Computed values

TiMoC in R3m, No. 160, N_{C} (site 2 of 2), 1 in 8; HSE06 hybrid DFT; electronic DOS in a window of about ±0.4 eV centered on the Fermi energy 0.465 states/eV per atom
Hf₃S₅Te in P3m1, No. 156, Bi_{Te}, 1 in 4; HSE06+D3(BJ) (remark: doubtful); electronic DOS in a window of about ±0.4 eV centered on the Fermi energy 0.183 states/eV per atom
BaZn₃P₃ in Pm3̄n, No. 223, Mg_{Zn}, 1 in 12; r2SCAN meta-GGA; electronic DOS in a window of about ±0.4 eV centered on the Fermi energy 0.182 states/eV per atom
Ta₂Se in P4/nmm, No. 129; HSE06+D3(BJ); electronic DOS in a window of about ±0.4 eV centered on the Fermi energy 0.400 states/eV per atom
Zr₆PtSb₂ in P31m, No. 157; r2SCAN meta-GGA; electronic DOS in a window of about ±0.4 eV centered on the Fermi energy 0.659 states/eV per atom
TiTaSi in I4/mmm, No. 139; r2SCAN meta-GGA; electronic DOS in a window of about ±0.4 eV centered on the Fermi energy 0.555 states/eV per atom
NiAs-type AlAs, Co_{Al}, 1 in 18; DFT-LDA; electronic DOS in a window of about ±0.4 eV centered on the Fermi energy 0.274 states/eV per atom
TiMn₂Al in Fm3̄m, No. 225; r2SCAN meta-GGA (remark: doubtful); electronic DOS in a window of about ±0.4 eV centered on the Fermi energy 0.749 states/eV per atom; spin polarization P close to the Fermi level -16.47 %; highest spin magnetic moment among all atomic sites 2.769 μ_B
TiCrIr₆ in P6̄m2, No. 187; r2SCAN+rVV10; electronic DOS in a window of about ±0.4 eV centered on the Fermi energy 0.552 states/eV per atom
HfAgAu₃ in Amm2, No. 38; SOGGA; electronic DOS in a window of about ±0.4 eV centered on the Fermi energy 0.424 states/eV per atom; ΔH_mix relative to HfAu₄ (I4/mmm) and HfAg₄ (I4/mmm) -22.74 meV atom⁻¹
Fe₄CoAl₂ in R3̄m, No. 166; r2SCAN meta-GGA; electronic DOS in a window of about ±0.4 eV centered on the Fermi energy 0.627 states/eV per atom; spin polarization P close to the Fermi level -37.07 %; highest spin magnetic moment among all atomic sites 2.712 μ_B
Mo₂VSnS₈ in P3m1, No. 156, In_{Mo} (site 1 of 2), 1 in 6; rVV10; electronic DOS in a window of about ±0.4 eV centered on the Fermi energy 0.355 states/eV per atom; spin polarization P close to the Fermi level -13.06 %; highest spin magnetic moment among all atomic sites 0.855 μ_B
Pd₃S in Cmcm, No. 63, Sb_{Pd} (10-fold site), 8.33% Sb; DFT (PBEsol); electronic DOS in a window of about ±0.4 eV centered on the Fermi energy 0.546 states/eV per atom
Co₄Ni₂Cu in P3m1, No. 156; HSE06 hybrid DFT; electronic DOS in a window of about ±0.4 eV centered on the Fermi energy 0.398 states/eV per atom; spin polarization P close to the Fermi level -47.44 %; highest spin magnetic moment among all atomic sites 2.125 μ_B
Ti₂WMoS₈ in Pmm2, No. 25, Va_{S}× (next to 2 Mo and 1 Ti), 24-atom cell; r2SCAN-L; electronic DOS in a window of about ±0.4 eV centered on the Fermi energy 0.456 states/eV per atom
Ti₂GaN MAX phase, Au_{Ga}, 1 in 8; r2SCAN meta-GGA; electronic DOS in a window of about ±0.4 eV centered on the Fermi energy 0.416 states/eV per atom
Cu₂Al₃ in P3̄m1, No. 164; r2SCAN meta-GGA; electronic DOS in a window of about ±0.4 eV centered on the Fermi energy 0.232 states/eV per atom
Hf₃Co₂Ni₂Si₅ in Pmm2, No. 25, Si_{Co}× (next to 2 Hf and 6 Si), 24-atom cell; HSEsol; electronic DOS in a window of about ±0.4 eV centered on the Fermi energy 0.178 states/eV per atom
Cu3Au-type PtCu₃, Cd_{Pt}, 1 in 8; DFT (PBEsol) (remark: doubtful); electronic DOS in a window of about ±0.4 eV centered on the Fermi energy 0.360 states/eV per atom
Sr₅Ga₅Bi in P6̄m2, No. 187, Va_{Sr}× (5-fold site), 33-atom cell; HSE06 hybrid DFT; electronic DOS in a window of about ±0.4 eV centered on the Fermi energy 0.284 states/eV per atom
D88 Ti₅Si₃; DFT (PBEsol); electronic DOS in a window of about ±0.4 eV centered on the Fermi energy 0.701 states/eV per atom
PtSeTe in P3̄m1, No. 164, Se_{Pt}× (next to 3 Se and 3 Te), 36-atom cell; r2SCAN+SOC; electronic DOS in a window of about ±0.4 eV centered on the Fermi energy 0.333 states/eV per atom
Sc8Te in P-62m, neutral C interstitial, 27-atom cell; HSE06 hybrid DFT; electronic DOS in a window of about ±0.4 eV centered on the Fermi energy 0.652 states/eV per atom
Y₂Rh₃Au in R3̄m, No. 166, Cd_{Au}, 1 in 4; r2SCAN meta-GGA; electronic DOS in a window of about ±0.4 eV centered on the Fermi energy 0.741 states/eV per atom